First-principles data

| compound | space group | case | experiment | method | result |
|---|---|---|---|---|---|
| BaCaBiBr | R-3m, no. 166 | - | - | r2SCAN meta-GGA | elastic constant C33 38.40 GPa; elastic constant C44 18.64 GPa; Poisson's ratio (Hill average) 0.295; longitudinal speed of sound in a polycrystal 3.086 km/s; transverse speed of sound in a polycrystal 1.664 km/s; elastic Debye temperature 161.9 K |
| Pt$_{4}$Cd$_{3}$Al | I4/mmm, no. 139 | fixed Pt$_{4}$Zn$_{3}$Al cell | - | r2SCAN meta-GGA | elastic constant C33 417.1 GPa; elastic constant C44 143.7 GPa; Poisson's ratio (Hill average) 0.363; longitudinal speed of sound in a polycrystal 5.310 km/s; transverse speed of sound in a polycrystal 2.461 km/s; elastic Debye temperature 340.9 K |
| Ba$_{2}$NiLi$_{3}$Si$_{2}$ | P3m1, no. 156 | - | - | r2SCAN meta-GGA | elastic constant C33 75.20 GPa; elastic constant C44 4.99 GPa; Poisson's ratio (Hill average) 0.320 |
| TaAg$_{2}$Al$_{5}$ | I4/mmm, no. 139 | - | - | r2SCAN meta-GGA | elastic constant C33 121.0 GPa; elastic constant C44 57.69 GPa; Poisson's ratio (Hill average) 0.263; longitudinal speed of sound in a polycrystal 5.163 km/s; transverse speed of sound in a polycrystal 2.927 km/s; elastic Debye temperature 382.5 K |
| Sc$_{2}$In$_{3}$AlN$_{6}$ | P3m1, no. 156 | - | - | r2SCAN meta-GGA | elastic constant C33 423.4 GPa; elastic constant C44 111.9 GPa; Poisson's ratio (Hill average) 0.249; longitudinal speed of sound in a polycrystal 7.537 km/s; transverse speed of sound in a polycrystal 4.359 km/s; elastic Debye temperature 637.5 K |
| MoZn$_{5}$ | P-62m, no. 189 | - | - | r2SCAN meta-GGA | elastic constant C33 235.0 GPa; elastic constant C44 70.13 GPa; Poisson's ratio (Hill average) 0.320; longitudinal speed of sound in a polycrystal 4.798 km/s; transverse speed of sound in a polycrystal 2.470 km/s; elastic Debye temperature 340.0 K |
| CsMgP | P4/nmm, no. 129 | - | - | r2SCAN meta-GGA | elastic constant C33 21.58 GPa; elastic constant C44 14.96 GPa; Poisson's ratio (Hill average) 0.177; longitudinal speed of sound in a polycrystal 3.628 km/s; transverse speed of sound in a polycrystal 2.272 km/s; elastic Debye temperature 241.7 K |
| BaPbTeO$_{6}$ | P312, no. 149 | - | - | GGA-PBEsol | elastic constant C33 87.98 GPa; elastic constant C44 31.46 GPa; Poisson's ratio (Hill average) 0.322; longitudinal speed of sound in a polycrystal 4.454 km/s; transverse speed of sound in a polycrystal 2.284 km/s; elastic Debye temperature 299.0 K |
| SrLiAs | P6$_{3}$/mmc, no. 194 | - | - | optPBE-vdW | elastic constant C33 63.70 GPa; elastic constant C44 34.66 GPa; Poisson's ratio (Hill average) 0.173; longitudinal speed of sound in a polycrystal 4.705 km/s; transverse speed of sound in a polycrystal 2.958 km/s; elastic Debye temperature 335.7 K |
| Co$_{2}$Al$_{2}$Si | P-3m1, no. 164 | - | - | GGA-PBEsol | elastic constant C33 311.6 GPa; elastic constant C44 113.9 GPa; Poisson's ratio (Hill average) 0.257; longitudinal speed of sound in a polycrystal 7.636 km/s; transverse speed of sound in a polycrystal 4.370 km/s; elastic Debye temperature 620.5 K |
| Sr$_{2}$ZrNi$_{3}$Sb$_{4}$ | P-4m2, no. 115 | - | - | GGA-PBEsol | elastic constant C33 130.3 GPa; elastic constant C44 29.30 GPa; Poisson's ratio (Hill average) 0.330; longitudinal speed of sound in a polycrystal 4.217 km/s; transverse speed of sound in a polycrystal 2.124 km/s; elastic Debye temperature 253.6 K |
| Mo4AgGeC2 | P-6m2 | - | - | r2SCAN meta-GGA | elastic constant C33 289.8 GPa; elastic constant C44 69.88 GPa; Poisson's ratio (Hill average) 0.327; longitudinal speed of sound in a polycrystal 5.858 km/s; transverse speed of sound in a polycrystal 2.971 km/s; elastic Debye temperature 414.6 K |
| KLiTlAs | R3m, no. 160 | fixed KLiTlSb cell | - | GGA-PBEsol | elastic constant C33 14.40 GPa; elastic constant C44 5.03 GPa; Poisson's ratio (Hill average) 0.243; longitudinal speed of sound in a polycrystal 2.089 km/s; transverse speed of sound in a polycrystal 1.217 km/s; elastic Debye temperature 127.4 K |
| CaRu$_{2}$BGe$_{2}$ | P4/mmm, no. 123 | - | - | GGA-PBEsol | elastic constant C33 247.0 GPa; elastic constant C44 53.04 GPa; Poisson's ratio (Hill average) 0.257; longitudinal speed of sound in a polycrystal 6.089 km/s; transverse speed of sound in a polycrystal 3.482 km/s; elastic Debye temperature 461.6 K |
| Ba$_{2}$SbBr | R-3m, no. 166 | - | - | HSEsol | elastic constant C33 25.86 GPa; elastic constant C44 15.53 GPa; Poisson's ratio (Hill average) 0.262; longitudinal speed of sound in a polycrystal 2.911 km/s; transverse speed of sound in a polycrystal 1.654 km/s; elastic Debye temperature 158.9 K |
| Ta4C3 | R-3m | on the lattice of Hf4C3 | - | GGA-PBEsol | elastic constant C33 274.3 GPa; elastic constant C44 104.3 GPa; Poisson's ratio (Hill average) 0.171; longitudinal speed of sound in a polycrystal 4.881 km/s; transverse speed of sound in a polycrystal 3.074 km/s; elastic Debye temperature 419.0 K |
| V$_{2}$Rh$_{2}$GaAl | P-6m2, no. 187 | - | - | GGA-PBEsol | elastic constant C33 399.8 GPa; elastic constant C44 26.07 GPa; Poisson's ratio (Hill average) 0.364; longitudinal speed of sound in a polycrystal 5.823 km/s; transverse speed of sound in a polycrystal 2.690 km/s; elastic Debye temperature 379.6 K |
| TaRh3 | P63/mmc | - | - | r2SCAN meta-GGA | elastic constant C33 536.0 GPa; elastic constant C44 121.2 GPa; Poisson's ratio (Hill average) 0.286; longitudinal speed of sound in a polycrystal 5.810 km/s; transverse speed of sound in a polycrystal 3.182 km/s; elastic Debye temperature 433.9 K |
| K2HgSiSe4 | I-42m | on the lattice of K2HgGeSe4 | - | HSE06 hybrid DFT | elastic constant C33 73.73 GPa; elastic constant C44 5.76 GPa; Poisson's ratio (Hill average) 0.288; longitudinal speed of sound in a polycrystal 2.730 km/s; transverse speed of sound in a polycrystal 1.489 km/s; elastic Debye temperature 161.7 K |
| Sc$_{4}$AgCu$_{2}$Zn | R-3m, no. 166 | - | - | GGA-PBEsol | elastic constant C33 160.7 GPa; elastic constant C44 34.64 GPa; Poisson's ratio (Hill average) 0.315; longitudinal speed of sound in a polycrystal 5.062 km/s; transverse speed of sound in a polycrystal 2.628 km/s; elastic Debye temperature 336.5 K |
| Pd$_{2}$AuIn | P4/mmm, no. 123 | - | - | HSE06 hybrid DFT | elastic constant C33 198.3 GPa; elastic constant C44 75.79 GPa; Poisson's ratio (Hill average) 0.331; longitudinal speed of sound in a polycrystal 4.116 km/s; transverse speed of sound in a polycrystal 2.069 km/s; elastic Debye temperature 270.6 K |
| Ni$_{5}$In$_{2}$Pb | I4/mmm, no. 139 | - | - | GGA-PBEsol | elastic constant C33 174.1 GPa; elastic constant C44 81.01 GPa; Poisson's ratio (Hill average) 0.390 |
| CdS | R3m, no. 160 | - | CdS (P63mc): Poisson's ratio 0.38, longitudinal speed of sound 4.5 km/s (single crystal, 300 K, piezoelectrically active mode); CdS (hexagonal, class 6mm, P63mc): transverse speed of sound 1800 m/s (piezoelectrically stiffened shear mode v4D); CdS (wurtzite, P63mc): Debye temperature 219 K (0 K) | GGA-PBEsol | elastic constant C33 95.42 GPa; elastic constant C44 15.10 GPa; Poisson's ratio (Hill average) 0.370; longitudinal speed of sound in a polycrystal 4.174 km/s; transverse speed of sound in a polycrystal 1.896 km/s; elastic Debye temperature 218.5 K |
| PtRhNiAl$_{3}$ | P4mm, no. 99 | - | - | HSE06 hybrid DFT | elastic constant C33 252.9 GPa; elastic constant C44 105.8 GPa; Poisson's ratio (Hill average) 0.315; longitudinal speed of sound in a polycrystal 5.744 km/s; transverse speed of sound in a polycrystal 2.986 km/s; elastic Debye temperature 422.0 K |
| chalcopyrite CuAlS$_{2}$ | - | - | - | GGA-PBEsol | elastic constant C33 122.6 GPa; elastic constant C44 48.76 GPa; Poisson's ratio (Hill average) 0.327; longitudinal speed of sound in a polycrystal 6.246 km/s; transverse speed of sound in a polycrystal 3.167 km/s; elastic Debye temperature 401.9 K |
| Ti$_{2}$NbAl$_{5}$ | I4/mmm, no. 139 | - | - | GGA-PBEsol | elastic constant C33 204.7 GPa; elastic constant C44 110.4 GPa; Poisson's ratio (Hill average) 0.236; longitudinal speed of sound in a polycrystal 7.381 km/s; transverse speed of sound in a polycrystal 4.338 km/s; elastic Debye temperature 572.1 K |
| Gd2Pd6In | P-3m1 | - | - | GGA-PBEsol | elastic constant C33 143.3 GPa; elastic constant C44 11.17 GPa; largest spin moment on one atom 6.938 μB; Poisson's ratio (Hill average) 0.404; longitudinal speed of sound in a polycrystal 3.792 km/s; transverse speed of sound in a polycrystal 1.520 km/s |
| Ta$_{2}$W$_{3}$Mo$_{2}$ | R-3m, no. 166 | - | - | GGA-PBEsol | elastic constant C33 410.2 GPa; elastic constant C44 138.8 GPa; Poisson's ratio (Hill average) 0.306; longitudinal speed of sound in a polycrystal 5.220 km/s; transverse speed of sound in a polycrystal 2.760 km/s; elastic Debye temperature 364.4 K |
| ScAuAg | P4/mmm | - | - | GGA-PBEsol | elastic constant C33 220.2 GPa; elastic constant C44 58.85 GPa; Poisson's ratio (Hill average) 0.337 |
| Sc4CoAg2Ga | R-3m | - | - | GGA-PBEsol | elastic constant C33 174.2 GPa; elastic constant C44 35.41 GPa; Poisson's ratio (Hill average) 0.336; longitudinal speed of sound in a polycrystal 4.929 km/s; transverse speed of sound in a polycrystal 2.451 km/s; elastic Debye temperature 313.2 K |
| CsRbPtC$_{2}$ | P3m1, no. 156 | - | - | HISS+SOC | elastic constant C33 290.2 GPa; elastic constant C44 5.16 GPa; Poisson's ratio (Hill average) 0.311 |
| GaAl$_{3}$N$_{4}$ | R3m, no. 160 | - | - | r2SCAN meta-GGA | elastic constant C33 458.9 GPa; elastic constant C44 109.3 GPa; Poisson's ratio (Hill average) 0.247; Vickers hardness (empirical estimate) 19.16 GPa; longitudinal speed of sound in a polycrystal 9.687 km/s; transverse speed of sound in a polycrystal 5.616 km/s |